formula; case; functional; remark; energy of the proposed path's top above the separately adsorbed products [eV]
MoCl₅(a) → MoCl₄(a) + Cl(a) on the Mo(321) surface with a preadsorbed chlorine density of 7.2 atoms/nm²; 1.11 nm² cell; optB88-vdW//rev-vdW-DF2; "the same calculation in rev-vdW-DF2 missed its lab check on clean surfaces' barriers; the layer rearranges into a higher form than its reference, and a lower one may exist; an adsorbed state may be short-lived; it may split as it lands; the barrier may be too high, as the path starts above the reactants' lowest state; no saddle was found on the path"; 2.12